First-principles data

formula  symmetry  functional  result
Pt7GaGe2 (platinum gallium germanide)  No. 139  r2SCAN meta-GGA  Ge NQCC (absolute value) 0.946 MHz; Ge NQR frequency ν_NQR (highest line) 0.158 MHz
CaEu2IrO6 (calcium europium iridium oxide)  No. 14  r2SCAN meta-GGA  Ir NQCC (absolute value) 215 MHz; Ir NQR frequency ν_NQR (highest line) 110 MHz